DFT results

monoclinic Ga4Al2SbP2N3 (#6); PBEsol; E_form -0.30 eV/atom
orthorhombic Zr6CN5 (#65); MACE-MPA-0 (machine-learned potential); isotropic shear modulus μ (Hill approximation) 146.9 GPa; modulus of elasticity (Hill average) 367.5 GPa; ν_VRH 0.251; polycrystalline P-wave velocity 7.912 km/s; transverse acoustic velocity v_T in polycrystalline form 4.562 km/s; Θ_D (elastic) 652.6 K
alpha-Sr2VO4 (#139), (001) slab, slab thickness = 19.2 Å; PBE; E_surf 0.60 J/m^2
InAl2P3 (P3m1), neutral Al-on-P antisite (next to 1 Al and 3 In), 24-atom cell; PBE+D3 (remark: doubtful); total spin moment per cell 0.004 μ_B